Computed values

orthorhombic InPd4Sb3 in Imm2, No. 44 was studied in PET-MAD-S 1.6 (machine-learned potential), where its average volume per atom equals 21 Å3/atom.

Sc substituting for Zr in ZrIr2Pd in P4/mmm (1 in 8) was studied in r2SCAN+rVV10, where its density of states N(E) averaged over approximately E_F ± 0.4 eV equals 0.655 states/eV per atom.

Within r²SCAN, Zr substituting for Y in La2Y2Lu2O9 in P-3m1 (1 in 6) is found to have a substitution energy of 1.8 eV.

Within PBEsol, rhombohedral Zr2WVC4(11-20) in R3m, No. 160 (thickness t = 7.9 Å) is found to have a work function φ of 3.7 eV.